First-principles data

| Compound | Symmetry | Case | measured | Method | Remark | Result |
|---|---|---|---|---|---|---|
| BaSrZrHfO6 | Pmmm | at a pressure of 5 GPa | - | LDA | - | volume per atom 13.5 Å³ per atom |
| beta-LiAl | Fd-3m | - | - | rSCAN | - | volume per atom 16.0 Å³ per atom |
| Li6NBr3 | I4/m | initial space group Cm | - | LDA | - | energy difference ΔE with respect to the I4/m phase 0.000 meV atom⁻¹ |
| InSbS3 | - | sheet, on the lattice of InSbSe3 | - | HSE06@PBE | - | calculated minimum direct energy gap 1.859 eV |
| potassium lutetium sulfide | R-3m | +3% biaxial strain parallel to (10-10) | - | PBEsol | - | lowest optical phonon frequency at Γ (imaginary shown as negative) 85.67 cm-1; direction-averaged optical dielectric constant 5.037; mean long-wavelength refractive index 2.244 |
| Zr3Ge3N8 | R3 | lattice fixed to that of Zr3Si3N8 | - | HSE06@PBE | - | calculated band gap 3.41 eV |
| cadmium bromide | - | ultrathin sheet | - | LDA | - | IP 7.21 eV |
| IrCo | R-3m | -1.5% biaxial strain parallel to (0001) | - | PBE | not the ground state | total magnetic moment per atom 0.84 μ_B/atom |
| B2 AgMg | - | - | bulk modulus 64.8 GPa (beta', single crystal, 350 K, from single-crystal elastic constants) | PBE | - | B0 64 GPa |
| antifluorite potassium hexachlororhenate | Fm-3m | - | ordered moment 2.6 μB (for Re, neutron diffraction) | r2SCAN | - | max. atomic spin moment ms 2.469 Bohr magnetons |
| VSnS4 | P2/m | -1.5% biaxial strain parallel to (100) | - | LDA | - | calculated band gap 0.00 eV |
| titanium orthosilicate | Cmmm | +1.6% biaxial strain parallel to (010) | - | PBE | doubtful | lowest optical phonon frequency at Γ (imaginary shown as negative) -137.6 cm-1 |
| TaNb3As2N2 | Cm | - | - | PBE | - | average DOS within approximately ±0.2 eV of the Fermi level 0.213 states/eV per atom |
| InGa3Al2As6 | C2 | - | - | PBE | - | CBM effective mass 0.04 mₑ |
| Ge3Si3N8 | R3 | +0.75% [0001] uniaxial strain | - | PET-OMAD-S (machine-learned potential) | - | volume per atom 10.5 Å³ per atom |
| In2Ga2SbAs3 | R3m | - | - | PBE | - | E_form -0.19 eV per atom |
| TaP | P-6m2 | - | - | PBE | - | average DOS within approximately ±0.2 eV of the Fermi level 0.150 states/eV per atom; mean Fermi velocity ⟨vF⟩ 4.097 10⁵ m/s |
| Pb2BiNbO6 | Pmm2 | - | - | PBEsol | - | volume per atom 16.7 Å³ per atom |
| InGa3P2As2 | Amm2 | - | - | LDA | - | CBM effective mass 0.06 mₑ |
| Ge2NF | Pmn2_1 | - | - | rev-vdW-DF2 | - | E_form -0.71 eV per atom |
| CsInCl2 | Cmcm | - | - | LDA | - | calculated minimum direct energy gap 1.560 eV |
| Sn2PbSi | P-4m2 | - | - | PET-MAD-S 1.6 (machine-learned potential) | - | single-crystal elastic constant C44 25.84 GPa; Poisson's ratio (Voigt–Reuss–Hill average) 0.308; polycrystalline longitudinal sound velocity 3.420 km/s; polycrystalline transverse sound velocity 1.803 km/s; elastic Debye temperature θD 187.9 K |
| PbSrTi2O6 | P4/mmm | at a pressure of 5 GPa | - | revTPSS | doubtful | CBM effective mass 0.60 mₑ |
| SnGeBi4Te8 | - | ultrathin sheet | - | SCAN | doubtful: the k-points may have missed a band edge, or a crossing of bands | IP 5.19 eV |